Computed values

When the band of the symmetric N-H stretch of weakly hydrogen-bonded NH2 bonded to Al (3 modes per cell) at the reacting site before the step N-H* + Hf(NEtMe)4 → N-Hf(NEtMe)3* + HNEtMe on AlN(101̄0) passivated with one NH₂ group on every outermost Al and one H atom on every outermost N (cell covering 0.9 square nanometres) is calculated with GGA-PBEsol (remark: not checked against measurements), the infrared band strength per cell for out-of-plane polarisation is 0.4 km/mol.
When the band of the Si-H stretch of SiH bonded to Ge and two Si (one mode per cell) at the reacting site after the step SiH2Cl2(g) → SiH2Cl* + Cl* (at two bonded surface atoms (bare Ge and bare Ge)) on otherwise H-covered Si(110) (1.3 nm² cell) is calculated with GGA-PBEsol (remark: not checked against measurements; the product may have lower forms; rough, from few k-points), the in-plane IR intensity per cell (x + y) is 62 km/mol.
We ran rev-vdW-DF2 on the band of the Si-O stretch of OH bonded to Si (mixed with the motion of the slab's own bonds; the lower in wavenumber of 2 such; one mode per cell) at the reacting site before the step O-Hf(C5H5)(NMe2)2* → O-HfH(C5H5)(NMe2)* + MeN=CH2 (earlier: HfCp(NMe2)3 binds at O-H and loses NMe2 as HNMe2) on Q³ α-cristobalite SiO₂(101) surface (4.9 SiOH nm⁻²) (cell covering 1.6 square nanometres) (remark: not checked against measurements) and found that its infrared band strength per cell for out-of-plane polarisation is 27 km/mol.
When the band of the antisymmetric Hf-Cl stretch of Cl bonded to Hf (one mode per cell) at the reacting site after the step O-H* + HfCl4 → O-HfCl3* + HCl on hydroxylated α-Al₂O₃(0001) slab bearing 15.3 bridging OH per square nanometer of surface (cell covering 1.4 square nanometres) is calculated with r²SCAN+rVV10 (remark: not checked against measurements; the product may have lower forms; less sure, as it couples to atoms that were held), the infrared band strength per cell for out-of-plane polarisation is 1.7 km/mol.
We ran GGA-PBEsol on the band of the antisymmetric C-H stretch of CH3 bonded to N (the lower in wavenumber of 2 such; 2 modes per cell) at the reacting site after the step N-H* + Hf(NEtMe)4 → N-Hf(NEtMe)3* + HNEtMe on β-phase Si₃N₄ (0001) surface with areal densities of 6.0 NH₂/nm² and 6.0 NH/nm² (cell covering 1.5 square nanometres) (remark: not checked against measurements; the product may have lower forms) and found that its infrared band strength per cell for out-of-plane polarisation is 25 km/mol.
When the band of the umbrella of CH3 bonded to Si (3 modes per cell) at the reacting site after the step O-H* + SiMe3(NMe2) → O-SiMe3* + HNMe2 on hydroxylated MgO(111), with 13.1 bridging OH per nm² (0.9 nm² cell) is calculated with r²SCAN+rVV10 (remark: not checked against measurements; the product may have lower forms), the infrared band strength per cell for out-of-plane polarisation is 29 km/mol.
We ran r²SCAN+rVV10 on the band of the bend of H bonded to two Ge (mixed with the bend of GeH bonded to two Ge; the higher in wavenumber of 2 such; one mode per cell) at the reacting site after the step H* + H* → H2(g) (with both atoms from the first of two neighbouring top atoms that aren't dimerised (GeH-H and GeH-H); each site atom also has an outer H) on H-covered Ge(001)-2×1 (2.6 nm² cell) (remark: not checked against measurements; this method's intensities are noisy on Si and Ge, and weak ones by twofold or more; the product may have lower forms) and found that its infrared band strength per cell for out-of-plane polarisation is 2.1 km/mol.